When silver tetracyanoborate (AgBC4N4) (P-43m) is calculated with HSE, the volume is 19.3 Å³/atom.